First-principles data

crystal & case & functional & WBI(Zn–S_leaving) & IAO charge on the central Zn atom [e] & net atomic charge of the leaving S from IAO population analysis [e] & Zn-Cl Wiberg bond order (forming bond) \\
\hline
TS1 for Zn–S cleavage by HCl in the ZnS cluster model Zn(OH)(H$_{2}$O)$_{2}$-SH in aqueous solution & 3 further explicit waters, etchant at 1 mol/L, its parts already together, a path on which the metal first binds the new group; at this point: Zn-Cl forms & ωB97M-V/SMD//B3LYP-D4 & 0.40 & 1.46 & -0.82 & 0.05 \\